First-principles data

* amorphous SiO2 with 4.1×10¹⁴ OH/cm², reaction O-H* + Ru(dmbd)(CO)3 → O-Ru(CO)3(dmbd·H)* (Ru(dmbd)(CO)3 = tricarbonyl(2,3-dimethylbutadiene)ruthenium) at a full inhibitor layer of trimethoxy(propyl)silane (bound by Si(nPr)(OMe)3 + H* → SiC5H13O2* + CH4O; 2.8 per nm²), at a gas pressure of 10 Pa, in a 1.45 nm² simulation cell: transition-state theory on ωB97M-V//r2SCAN+rVV10 (remark: not checked against measurements; from a constrained structure, not a true saddle; one patch of a glass that a learned potential made; the slab has a lower form; with estimated vibrations) log10 of the rate constant of the reaction from the adsorbed state in s⁻¹ (250 °C) -39.7